Calculated properties

Formula, Symmetry, Case, Functional, Remark, Result
Cs₂InCrI₆, Fm3̄m, "neutral indium vacancy (VIn), 40-atom cell", DFT-r2SCAN, "not the ground state; doubtful: the moment doesn't fit the electron count, so bands are partly filled on this k-mesh", net spin moment of the cell 12.25 μB; largest spin moment on one atom 3.333 μB
Sc₃InGaN₅, Imm2, "(010) surface, 6.8 Å film", r²SCAN+rVV10, -, electron affinity 2.90 eV
Sn₂WMo₂S₁₀, Cm, "two-dimensional crystal, 1 layer", HSE06+D3, -, computed band gap 0.86 eV
FePO₄, C222₁, "cobalt-for-iron substitution (CoFe), 1 in 4", DFT-r2SCAN, not the ground state, computed widest gap near the Fermi level 0.852 eV; computed gap between filled and empty levels 0.852 eV
Sc3Ru2Ni, P4/mmm, -, DFT-PBEsol, -, volume 15.7 Å³/atom
Zr₃TiN, C2/m, -, PBEsol+DMFT, -, largest lasting moment of a d shell in the paramagnet 0.198 μB; largest instantaneous moment of a d shell 1.571 μB; mass enhancement of the quasiparticles 1.076
In₂Ga₂BAs₅, I4̄m2, -, PET-MAD-S 1.6+D3(BJ) (machine-learned potential), -, elastic constant C44 47.23 GPa; Poisson's ratio (Hill average) 0.275; Vickers hardness (empirical estimate) 5.699 GPa; longitudinal speed of sound in a polycrystal 4.671 km/s; transverse speed of sound in a polycrystal 2.603 km/s; elastic Debye temperature 305.7 K
WIr3, Pmmn, -, BEEF-vdW, -, density of states within about 0.2 eV of the Fermi level 0.625 states/eV per atom